Simulation summary

[r²SCAN+rVV10] Rh₄Sb₂Sr (I4/mcm): maximum magnetic moment on an individual atom = 0.29 μ_B, μ_0M_s = 0.11 T, unsigned degree of spin polarisation at EF = 23 %, energy of the lowest non-ferromagnetic order relative to the ferromagnetic state = 5 meV per magnetic atom